1. RbYbSe2 (R-3m), +1% biaxial strain in the (0001) plane: CAM-B3LYP (remark: 4f levels left out) computed smallest direct gap 6.358 eV
2. trigonal Mg₄STe₃ (#156): CAM-B3LYP computed smallest direct gap 5.358 eV
3. monoclinic AsS (arsenic monosulfide) (#15), at 6 GPa: HSE06+D3 computed smallest direct gap 1.900 eV
4. trigonal HgZn₃S₄ (#156): GLLB-SC computed smallest direct gap 1.875 eV
5. orthorhombic Na₃TaSe₃Te (#36): HSE06 computed smallest direct gap 1.954 eV
6. Bi5Sb3O14 (P-1): r2SCAN0 computed smallest direct gap 3.125 eV
7. tetragonal Ag₂ZnSiTe₄ (#82): HSE06 computed smallest direct gap 1.557 eV, directionally averaged hole effective mass (harmonic mean) 0.275 m_0
8. monoclinic AuCl₃ (gold(III) chloride) (#14): GW (G0W0 from r2SCAN) computed smallest direct gap 3.275 eV
9. tetragonal Zr₄N₂O₅ (#108), -2% biaxial strain in the (110) plane: HSE06 computed smallest direct gap 3.713 eV
10. tetragonal Cs₂SnCl₃Br (#107): evGW0@r2SCAN computed smallest direct gap 3.022 eV
11. monoclinic Li₂HgSiS₃Se (#8): evGW0@r2SCAN computed smallest direct gap 3.480 eV
12. orthorhombic Co₂ClI₅ (#38), on the lattice of V2ClI5: HSE06 computed smallest direct gap 1.548 eV